With HSE06 (relaxed in HSE06), we obtain for F_O in a-InGaZnO4 (cooling rate 270 K/ps) (O site with Ga–O = 1.82 Å and In–O = 2.14, 2.32 Å before defect formation, E_F = E_CBM, chemical potentials from ½F2 and ½O2) (remark: a learned potential made the glass; not checked against measurements; one site in one model) a formation energy (charge +1) of -0.96 eV and a formation energy (charge -1) of 0.45 eV.

Calculations on benzene adsorbed on bare Ir(111) (molecular adsorbate, areal density 0.98 nm⁻²) with rev-vdW-DF2 (remark: the same calculation in r2SCAN+rVV10 missed its lab check) yield an adsorption energy (negative if bound) of -2.06 eV.

Calculations on vacancy-mediated Pd diffusion in titanium disilicide (TiSi2) (Fddd) (Si-site substitutional–vacancy pair, vacancy also on the Si site, a shortest and c longest axis) with optB86b-vdW on r²SCAN geometries (remark: the same calculation in r2SCAN missed its lab check; an upper bound) yield an activation energy of diffusion at a fixed vacancy concentration of 0.34 eV.

With DFT (r2SCAN), we obtain for Mg on Ga's site next to interstitial H in wurtzite GaN (P63mc) (charge 0, atom: Mg with 4 N at 2.02 to 2.16 Å, part of the defect) a Bader charge of Mg (ground state) of 1.63 e.

With PBEsol on r²SCAN+rVV10 geometries, we obtain for (Ga, F) co-substituted perovskite BaTiO3 (1 Ga on Ti sites and 1 F on O sites per 8 formula units) (lowest-energy configuration found, zero stress, space group Cm, pseudocubic axes with a ≤ b ≤ c) (remark: not checked against measurements) a mean Born effective charge of Ba along a of 2.75 e, a mean Born effective charge of Ba along b of 2.75 e, a mean Born effective charge of Ba along c of 2.90 e, a mean Born effective charge of Ti along a of 6.49 e, a mean Born effective charge of Ti along b of 6.49 e and a mean Born effective charge of Ti along c of 5.40 e.

With ωB97M-V//ωB97X-D3(BJ), we obtain for the reaction BCl⁺(g) → B⁺(g) + Cl(g) (remark: not checked against measurements) a dissociation energy at 0 K of 3.65 eV.

With hybrid DFT (HSE06), we obtain for an O atom (bonded to 1 Al at 1.76 Å, 1 Ga at 1.99 Å and 1 In at 2.26 Å; 2.7 Å from the defect's centre; 0.6 Å into the amorphous In3GaZn2O8 from the interface) at an O vacancy (charge 0; 2.8 Å into the amorphous In3GaZn2O8 from the interface) in a stack of amorphous Al2O3 film on amorphous In3GaZn2O8 (remark: one small model of the interface; includes a wider rearrangement of the stack) an intrinsic-atomic-orbital (IAO) charge of O (ground state) of -0.87 e.

Calculations on H2Se on H-precovered Ru(0001) at one monolayer, H in fcc hollows (molecular adsorbate, areal density 0.99 nm⁻²) with r²SCAN+rVV10 yield a deformation energy of the surface of 0.00 eV, a deformation energy of the adsorbate of 0.00 eV, an interaction energy of the deformed adsorbate and surface of -0.24 eV, a nonlocal dispersion term of the adsorption energy of -0.16 eV, a zero-point energy change on adsorption of 0.02 eV and a highest harmonic wavenumber of the adsorbate of 2423 cm-1.

With HSE06 ΔSCF on r²SCAN+rVV10 geometries, we obtain for a Si atom (in Cl3Si; bonded to 3 Cl, and to As of the surface) of reacted SiCl4 (split into Cl3Si (on As) and Cl (on Ga)) on clean GaAs(110) slab (surface coverage 0.74 nm⁻²) (remark: its lab check passed, but had no case like this; other products may be lower) a core-level Si 2p3/2 binding energy (from the vacuum level of the adsorbate-free surface, calibrated to one measured line) of 107.90 eV.

With ωB97M-V//ωB97X-D3(BJ), we obtain for gaseous Rh(NMe2)2 (name: bis(dimethylamido)rhodium) (remark: not checked against measurements; a ground state's spin is unsure; spin-contaminated) an adiabatic ionization energy of 6.77 eV, an adiabatic electron affinity of 1.06 eV and an anion vertical detachment energy of 1.14 eV.

Calculations on InAs (F-43m) with Mg on 1.56% of the In sites (2.8×10²⁰ cm⁻³) (periodic array of neutral dopants, at the undoped r2SCAN+rVV10 lattice, no spin-orbit coupling) with TASK on r²SCAN geometries (remark: not checked against measurements) yield a shift of the valence band edge on doping (aligned at the host's cores) of 0.017 eV, a spectral weight kept by the valence band edge of 99 %, a share of the valence band edge on Mg of 0.1 %, a shift of the conduction band edge on doping (aligned at the host's cores) of 0.057 eV, a spectral weight kept by the conduction band edge of 98 % and a share of the conduction band edge on Mg of 0.2 %.

Calculations on MoO2Cl2 adsorbed on a full inhibitor layer of aniline (bound by aniline → C6H6N* + ½ H2; 4.5 per nm²), less one molecule per cell, on TiN (100), bare (surface cell area 1.78 nm²) with r²SCAN+rVV10 yield a shortest distance from the molecule's Mo to the surface's N of 2.10 Å, a shortest distance from the molecule's O to the surface's Ti of 1.85 Å, a height of the precursor's Mo above the undisturbed layer's top heavy atom of -3.6 Å and a net Bader charge of the adsorbed molecule of -1.25 e.

With ωB97X-D3(BJ), we obtain for gaseous Rh(acac)(chd) (name: (acetylacetonato)(1,3-cyclohexadiene)rhodium) a zero-point energy of 6.544 eV.

With DFT (PBEsol), we obtain for Pt5Al3 (Pbam) (r2SCAN-relaxed structure, c < a < b) a ballistic conductance per area (across the (111) plane) of 0.349 ×10¹⁵ S/m².

With DFT (r2SCAN), we obtain for a free-standing 1.16 nm diameter [110] nanowire of Al3Sc (Pm-3m) (36 atoms per repeat, as Al27Sc9, 300 K, current along the wire) (remark: not checked against measurements) a ballistic conductance (Fermi level shifted by -0.2 eV) of 6.36 G₀, a ballistic conductance (Fermi level shifted by -0.1 eV) of 5.92 G₀, a ballistic conductance (Fermi level shifted by +0.1 eV) of 4.80 G₀ and a ballistic conductance (Fermi level shifted by +0.2 eV) of 4.45 G₀.

With HSE06-D3(BJ)//r²SCAN+rVV10, we obtain for the reaction Zn* + 2 Cl* + TMEDA(g) → Zn vacancy + ZnCl2(TMEDA)(g) (TMEDA = tetramethylethylenediamine) at a top Zn atom (originally bonded to 4 Cl) on δ-phase ZnCl2(100) (1.82 nm² supercell) (remark: not checked against measurements) an overall reaction energy per atom removed of 0.77 eV.

Calculations on the aqueous cleavage of the Si-F bond of Si(OSiH3)(OH)2-F (a cluster model of fluorinated SiO2) by water (3 further explicit waters, in pure water, an alternative to the lowest path found, associative path) with DLPNO-CCSD(T)/CBS//B3LYP-D4 plus ωB97M-V/SMD solvation (remark: this method missed its lab check) yield a Gibbs energy barrier at 25 °C (largest rise from the reactants or any minimum reached first) of 86.5 kJ/mol.

With ωB97M-V//ωB97X-D3(BJ), we obtain for gaseous SbMe2(NHMe) (name: dimethyl(methylamido)antimony) (remark: not checked against measurements) a vertical ionization energy of 8.36 eV and an adiabatic ionization energy of 7.58 eV.

With ωB97M-V//ωB97X-D3(BJ), we obtain for the gas-phase electron–CHFClI collision process yielding the CHFI⁺ fragment ion, a neutral Cl atom and 2 free electrons a thermochemical threshold energy at 0 K of 11.52 eV.

Calculations on Pd at the fcc Cu Σ9 (221)[1-10] symmetric tilt GB (solute replacing Cu at 1.6 Å from the GB plane, coverage of 1 atom per 0.77 nm²) with DFT (r2SCAN) (remark: this method missed its lab check) yield a segregation energy from a substitutional site in bulk Cu (negative if bound) of -0.11 eV.

Calculations on Si–Ge bond cleavage in SiH2(OH)-Ge(SiH3)3 (a cluster model of SiGe) by F⁻ in aqueous solution (explicit solvation by 3 further H2O, 1 mol dm⁻³ etchant, by an associative mechanism) with r²SCAN-D4/SMD//B3LYP-D4 (remark: this method missed its lab check; ωB97M-V's barriers for Ge and SiGe are far above those from measured etch rates) yield a Gibbs energy barrier at 25 °C (largest rise from the reactants or any minimum reached first) of 42.0 kJ/mol and a log10 of the Eyring rate per bond in s⁻¹ (25 °C, 1 mol/L of etchant) of 5.4.

With LAK on r²SCAN geometries, we obtain for an O atom (bonded to 1 In and 2 Ga; 2.62 Å from the defect) at interstitial H (charge +1; as a hydroxyl; nearest metals Ga at 2.4 Å, Ga at 2.5 Å, Ga at 2.6 Å, Ga at 2.6 Å and In at 2.7 Å) in amorphous mixed oxide of indium, gallium and zinc in the atomic proportions 1:4:1 (remark: such values missed their lab check; a learned potential made the glass) a quadrupole coupling C_Q of ¹⁷O of 4.77 MHz.

With a collision-limit estimate on ωB97M-V//PBE0-D3(BJ), we obtain for the gas-phase reaction Ti(OH)4 → Ti(OH)3 + OH (remark: not checked against measurements) a log10 of an upper bound on the high-pressure rate constant in s⁻¹ (200 °C) of -28.6, a log10 of an upper bound on the high-pressure rate constant in s⁻¹ (300 °C) of -20.5 and a log10 of an upper bound on the high-pressure rate constant in s⁻¹ (400 °C) of -14.8.

With DFT (PBEsol), we obtain for layered hexagonal (held flat) GaN with Mg on 8.33% of the cation sites and O on 8.33% of the anion sites (stress-free, one quasi-random Ga44Mg4N44O4 cell) (remark: not checked against measurements) a lattice constant a of 3.328 Å and a lattice constant c of 4.664 Å.

Calculations on the ionizing collision of an electron with a free AlH2Cl molecule producing AlH2 + Cl⁺ + 2e with PBE0-D3(BJ)//ωB97X-D3(BJ) (remark: not checked against measurements) yield a thermochemical threshold energy at 0 K of 17.98 eV.

Calculations on gaseous Ni(C2H4)(CO)2 (name: dicarbonyl(ethylene)nickel) with ωB97M-V without VV10//ωB97X-D3(BJ) yield a dipole moment of 0.88 D.

With r²SCAN+rVV10, we obtain for polar Pca2₁ HfO2 containing Ba on 9.38% of cation sites together with compensating O-site vacancies on 4.69% of O sites (stress-free, one Hf29Ba3O61 SQS, homogeneous ferroelectric reversal along the tetragonal-mediated path) (remark: a more distorted form of the stress-free polar phase is lower; the tetragonal structure is no minimum here, so the path may pass by others) a volume per cation site (at the transition state) of 34.52 Å³ and a computed band gap (at the transition state) of 3.8 eV.

With LC-ωPBE-D3(BJ)/SMD//B3LYP-D4, we obtain for OH⁻-mediated Ge–Sn bond scission in the GeSn model cluster GeH3-SnH3 in water (reactants plus 3 explicit H2O, etchant conc. 1 M, direct non-adduct route) (remark: this method missed its lab check) a Gibbs energy barrier at 25 °C (largest rise from the reactants or any minimum reached first) of 112.4 kJ/mol and a log10 of the Eyring rate per bond in s⁻¹ (25 °C, 1 mol/L of etchant) of -6.9.

Calculations on an ordered monolayer of the phosphonic acid C12H27O3P (R-PO(OH)2 → RPO3H* + H*, R = dodecyl, H* on a surface anion) on pristine (001) facet of monoclinic-phase HfO2 (molecular coverage 2.53 nm⁻², 2 per periodic cell) with r²SCAN+rVV10 on rev-vdW-DF2 geometries (remark: not checked against measurements; protons moved, so the layer isn't quite the equation's product; includes a rearrangement of the surface) yield a reaction energy per molecule (from the uncoated surface and the gas, negative if favourable) of -5.11 eV.

Calculations on gaseous TeHEt with PBE0-D3(BJ) yield a dipole moment of 1.43 D, a HOMO energy of -6.07 eV, a computed HOMO-LUMO gap of 5.31 eV, a zero-point energy of 188.6 kJ/mol, a standard entropy at 298 K of 315 J/(mol K) and a harmonic wavenumber of the strongest infrared band of 2144 cm-1.

Calculations on C_S defect in a free-standing 2H-MoS2 monolayer with hybrid DFT (HSE06) (remark: not checked against measurements) yield a formation energy when neutral (from graphite and α-S) of 3.99 eV.

Calculations on the saddle point for HfCl4 + B(OH)(OSiH3)2 → Hf(OB(OSiH3)2)Cl3 + HCl on the gas-phase potential energy surface (singlet path; second reactant: a molecular model of boron's hydroxyl; surface modeled: silica) with ωB97X-D3(BJ) (remark: another of the model's groups binds in the highest saddle, which may lie too low) yield a magnitude of the imaginary frequency of 563 cm-1, a Hf-O distance (additional bond between the two reactants) of 2.33 Å, a Hf-O Mayer bond order (additional bond between the two reactants) of 0.29 and a total Hirshfeld charge on the first reactant's atoms of -0.05 e.